{"compound": "hexagonal Ag1 In1 Zr1", "space_group": "No. 187", "method": "r2SCAN", "Zr 4d partial density of states at the Fermi level per eV per Zr atom": 0.68, "Ag 4d partial density of states at the Fermi level per eV per Ag atom": 0.040, "In 5s partial density of states at the Fermi level per eV per In atom": 0.003, "In 5p partial density of states at the Fermi level per eV per In atom": 0.085}
{"compound": "tetragonal Al2 Cr1 Cu1", "space_group": "No. 123", "method": "r2SCAN", "Cr 3d partial density of states at the Fermi level per eV per Cr atom": 0.50, "Cu 3d partial density of states at the Fermi level per eV per Cu atom": 0.053, "Al 3p partial density of states at the Fermi level per eV per Al atom": 0.12}
{"compound": "Mg2RhPt9", "space_group": "P4/mmm", "method": "r2SCAN", "Rh 4d partial density of states at the Fermi level per eV per Rh atom": 1.36, "Pt 5d partial density of states at the Fermi level per eV per Pt atom": 0.91}
{"compound": "Ti2FeIr2CuAl2", "space_group": "P-4m2", "method": "r2SCAN", "Ti 3d partial density of states at the Fermi level per eV per Ti atom": 0.51, "Fe 3d partial density of states at the Fermi level per eV per Fe atom": 0.88, "Ir 5d partial density of states at the Fermi level per eV per Ir atom": 0.36, "Cu 3d partial density of states at the Fermi level per eV per Cu atom": 0.18, "Al 3p partial density of states at the Fermi level per eV per Al atom": 0.28}
{"compound": "rhombohedral S8 Sb3 Ta1", "space_group": "No. 166", "method": "r2SCAN+rVV10", "Ta 5d partial density of states at the Fermi level per eV per Ta atom": 0.80, "Sb 5s partial density of states at the Fermi level per eV per Sb atom": 0.30, "Sb 5p partial density of states at the Fermi level per eV per Sb atom": 0.046, "S 3p partial density of states at the Fermi level per eV per S atom": 0.31}
{"compound": "orthorhombic Ir1 Mg2 O8 Rh1", "space_group": "No. 65", "method": "r2SCAN", "Rh 4d partial density of states at the Fermi level per eV per Rh atom": 0.13, "Ir 5d partial density of states at the Fermi level per eV per Ir atom": 0.15, "O 2p partial density of states at the Fermi level per eV per O atom": 0.059}
{"compound": "VPt4Zn3", "space_group": "P4/mmm", "method": "r2SCAN", "V 3d partial density of states at the Fermi level per eV per V atom": 1.06, "Pt 5d partial density of states at the Fermi level per eV per Pt atom": 0.23, "Zn 3d partial density of states at the Fermi level per eV per Zn atom": 0.009}
{"compound": "YMn2C2", "space_group": "Fddd", "method": "r2SCAN", "Y 4d partial density of states at the Fermi level per eV per Y atom": 0.32, "Mn 3d partial density of states at the Fermi level per eV per Mn atom": 0.69, "C 2p partial density of states at the Fermi level per eV per C atom": 0.10}
{"compound": "Ca3Ga2Ge4", "space_group": "C2/m", "method": "r2SCAN", "Ca 3d partial density of states at the Fermi level per eV per Ca atom": 0.062, "Ga 4s partial density of states at the Fermi level per eV per Ga atom": 0.029, "Ga 4p partial density of states at the Fermi level per eV per Ga atom": 0.032, "Ge 4s partial density of states at the Fermi level per eV per Ge atom": 0.011, "Ge 4p partial density of states at the Fermi level per eV per Ge atom": 0.076}
{"compound": "tetragonal Au2 Mn1 Sn1", "space_group": "No. 123", "method": "r2SCAN", "Au 5d partial density of states at the Fermi level per eV per Au atom": 0.056, "Mn 3d partial density of states at the Fermi level per eV per Mn atom": 0.26, "Sn 5s partial density of states at the Fermi level per eV per Sn atom": 0.078, "Sn 5p partial density of states at the Fermi level per eV per Sn atom": 0.33}
{"compound": "hexagonal In1 N2 Sn1 Ti4", "space_group": "No. 187", "method": "r2SCAN", "Ti 3d partial density of states at the Fermi level per eV per Ti atom": 1.00, "In 5s partial density of states at the Fermi level per eV per In atom": 0.014, "In 5p partial density of states at the Fermi level per eV per In atom": 0.15, "Sn 5s partial density of states at the Fermi level per eV per Sn atom": 0.023, "Sn 5p partial density of states at the Fermi level per eV per Sn atom": 0.17, "N 2p partial density of states at the Fermi level per eV per N atom": 0.051}
{"compound": "tetragonal Ce1 Mg5 Ru2", "space_group": "No. 138", "method": "r2SCAN", "Ce 5d partial density of states at the Fermi level per eV per Ce atom": 0.42, "Ce 4f partial density of states at the Fermi level per eV per Ce atom": 0.26, "Ru 4d partial density of states at the Fermi level per eV per Ru atom": 0.25}
{"compound": "orthorhombic Eu1 N3 Np1", "space_group": "No. 74", "method": "r2SCAN", "Eu 5d partial density of states at the Fermi level per eV per Eu atom": 0.085, "Eu 4f partial density of states at the Fermi level per eV per Eu atom": 2.75, "Np 6d partial density of states at the Fermi level per eV per Np atom": 0.055, "Np 5f partial density of states at the Fermi level per eV per Np atom": 1.99, "N 2p partial density of states at the Fermi level per eV per N atom": 0.27}
{"compound": "tetragonal Bi10 Sr11", "space_group": "No. 139", "method": "r2SCAN+rVV10", "Sr 4d partial density of states at the Fermi level per eV per Sr atom": 0.10, "Bi 6s partial density of states at the Fermi level per eV per Bi atom": 0.018, "Bi 6p partial density of states at the Fermi level per eV per Bi atom": 0.34}
{"compound": "tetragonal N6 Np2 Ra3", "space_group": "No. 139", "method": "r2SCAN", "Ra 6d partial density of states at the Fermi level per eV per Ra atom": 0.13, "Np 6d partial density of states at the Fermi level per eV per Np atom": 0.18, "Np 5f partial density of states at the Fermi level per eV per Np atom": 0.93, "N 2p partial density of states at the Fermi level per eV per N atom": 0.49}
{"compound": "rhombohedral As3 Ge1 Te4 Y8", "space_group": "No. 166", "method": "r2SCAN+rVV10", "Y 4d partial density of states at the Fermi level per eV per Y atom": 0.58, "Ge 4s partial density of states at the Fermi level per eV per Ge atom": 0.003, "Ge 4p partial density of states at the Fermi level per eV per Ge atom": 0.094, "As 4s partial density of states at the Fermi level per eV per As atom": 0.004, "As 4p partial density of states at the Fermi level per eV per As atom": 0.062, "Te 5s partial density of states at the Fermi level per eV per Te atom": 0.003}